Calculated properties

cadmium gallate [R3m], +4.5% [1-100]/[0001] shear strain by PBEsol → average nearest-neighbor distance ⟨dNN⟩ 1.961 Å, minimum first-shell distance around Ga 1.845 Å, maximum first-shell Ga–neighbour separation r_max 2.074 Å
In2AgF3 [P-3m1], on the lattice of Li2AgF3 by PBEsol → average nearest-neighbor distance ⟨dNN⟩ 2.135 Å, In-site bond length averaged over the 6 nearest neighbours 2.190 Å